formula, space group, functional, calculated energy gap [eV]
Ga2TeSe2, I41md, DD-r2SCANH with spin-orbit coupling, 2.70
Cu2GaBSe4, I-4, r²SCAN, 1.29
alpha-cadmium uranate, -, HSE06, 3.53
B2AsP, "I-42d, tetragonal", G0W0 with spin-orbit coupling, 2.01